{"formula": "a-Si0.66La0.34OxNy (N/(N+O) = 0.06)", "xc": "DFT-HSE06", "remark": "a learned potential made the glass", "theoretical band gap (tail states included) [eV]": 5.025}
{"formula": "a-Al0.63Si0.37OxNy (N/(N+O) = 0.37)", "xc": "DFT-HSE06", "remark": "a learned potential made the glass", "theoretical band gap (tail states included) [eV]": 4.234}
{"formula": "a-Si0.55Al0.45OxNy (N/(N+O) = 0.1)", "xc": "DFT-r2SCAN", "remark": "a learned potential made the glass", "theoretical band gap (tail states included) [eV]": 4.022}
{"formula": "a-Si0.57Y0.43OxNy (N/(N+O) = 0.29)", "xc": "DFT-r2SCAN", "remark": "a learned potential made the glass", "theoretical band gap (tail states included) [eV]": 3.627}